Calculated properties

compound	symmetry	case	method	result
W9C	P1, No. 1	-	DFT (r2SCAN)	energy relative to competing phases 64 meV/atom
CaMnBeP2	P-3m1, No. 164	-	DFT (r2SCAN)	atomic volume 17.7 Å³/atom
CuSi2O5	C2/m, No. 12	-	r2SCAN+U+rVV10	shear elastic modulus 20 GPa; E 48 GPa
Au2RuO5	Pmmm	-	DFT (r2SCAN)	formation energy per atom -0.37 eV atom⁻¹
HgAl2O4	P21/c, No. 14	-	r2SCAN+rVV10	calculated direct band gap 3.16 eV
RhPdSn	Pnma, No. 62	-	DFT (r2SCAN)	formation energy per atom -0.46 eV atom⁻¹
ordered BiTe0.5Se2.5	Pm, No. 6	-	r2SCAN+rVV10	formation energy per atom -0.16 eV atom⁻¹
InAl2As3	Imm2	-	hybrid DFT (HSE06)	magnetic moment 0.00 Bohr magnetons per atom
Ge2Te3	R-3m, No. 166	-	rev-vdW-DF2	density ρ 6.44 g/cm^3; energy relative to competing phases 49 meV/atom; density of states at the Fermi energy 0.60 per eV per atom
NbV3O4	P4mm, No. 99	-	hybrid DFT (HSE06)	calculated direct band gap 2.10 eV; density ρ 6.24 g/cm^3; energy relative to competing phases 227 meV/atom
Zn2GeN2	P1	-	DFT (r2SCAN)	magnetic moment 0.00 Bohr magnetons per atom
Ag2GaIO6	R-3, No. 148	(10-11) face	r2SCAN+rVV10	surface energy σ 0.90 J/m2
LiGaGeSe4	I-4	-	HSEsol	formation energy per atom -0.72 eV atom⁻¹
Mn3RhH	P-4m2, No. 115	-	DFT (r2SCAN)	largest atomic magnetic moment 3.41 Bohr magnetons; saturation magnetic polarisation Js 0.00 T; Fermi-level spin polarization magnitude 0.00 %; E(lowest non-FM order) − E(FM) -303 meV per magnetic atom
Mg2Cd5FeSn4O16	P1, No. 1	-	r2SCAN+U	formation energy per atom -1.88 eV atom⁻¹
Li2Y2FeS5	P21/m	-	DFT (r2SCAN)	calculated direct band gap 0.54 eV
AuSbS3	Pmmm, No. 47	-	r2SCAN+rVV10	calculated electronic band gap 0.00 eV
NaCa3Mn8Si8	P4/mmm	(001) surface	DFT (r2SCAN)	work function 2.83 eV
CuHgPo2	R-3m	-	the relaxation of a second structure type (r2SCAN+rVV10)	DFT bandgap difference (chalcopyrite minus original structure) 0.00 eV; volume change on transformation to the chalcopyrite structure 22.9 %
In2HfGeTe6	P21/m, No. 11	-	r2SCAN+rVV10	formation energy per atom -0.48 eV atom⁻¹
WSb2Se5	P21/c, No. 14	-	r2SCAN+rVV10	density ρ 6.70 g/cm^3; energy relative to competing phases 46 meV/atom; energy of cohesion 3.80 eV atom⁻¹
BaGa3SbO5	C2, No. 5	-	DFT (r2SCAN)	atomic volume 16.2 Å³/atom
BaRu6O12	I4/m	-	DFT (r2SCAN)	formation energy per atom -1.37 eV atom⁻¹
Li2VN2	P42/nmc	(203) surface	DFT (r2SCAN)	surface energy σ 0.55 J/m2